Simulation summary

Within r²SCAN, Y5Si3 [P63/mcm] is found to have a formation energy of -0.78 eV/atom.
Within r2SCAN+rVV10, cubic ScPdSb (100) deposited on tetragonal LaOCl (001) is found to have a work of separation of 0.406 J/m², a shortest distance across of 2.62 Å and an interface dipole of 0.584 eV.
Within r2SCAN+rVV10, γ-Ca$_{2}$GeO$_{4}$ (101) deposited on tetragonal BaS$_{3}$ (100) is found to have a work of separation of 0.999 J/m², a shortest distance across of 2.52 Å and an interface dipole of -1.81 eV.
Within HSE06 + SOC, the interface of Ga$_{0.8125}$Al$_{0.1875}$N with Al$_{0.875}$In$_{0.125}$N, coherently strained to (0001)-oriented GaN is found to have an electron barrier from the first layer into the second of 0.437 eV, a computed first layer's gap of 3.57 eV and a computed second layer's gap of 4.34 eV.
tetragonal SrS$_{2}$ (112)/hexagonal SrCuAs (10$\bar{1}$2) was studied in r2SCAN+rVV10 with HSE06 band edges, where its valence offset (film less substrate) equals -1.67 eV and its conduction offset (film less substrate) equals 0.178 eV.
Within r2SCAN+rVV10 with HSE06 band edges, orthorhombic Al$_{4}$CO$_{4}$ (010)/cubic CuI (100) is found to have a valence offset (film less substrate) of -3.41 eV and a conduction offset (film less substrate) of -0.754 eV.
the interface of Mg$_{0.625}$Zn$_{0.375}$S with Zn$_{0.75}$Mg$_{0.25}$S$_{0.1875}$Se$_{0.8125}$, coherently strained to (110)-oriented GaAs was studied in HSE06 + SOC, where its electron barrier from the first layer into the second equals -0.229 eV, its hole barrier from the first layer into the second equals -0.847 eV, its computed first layer's gap equals 3.75 eV and its computed second layer's gap equals 2.68 eV.
Fm-3m YH2(111) on Fm-3m Cu(111), fit 2 was studied in r2SCAN+rVV10, where its work of separation equals 2.02 J/m², its shortest distance across equals 1.79 Å and its contact potential equals -1.99 eV.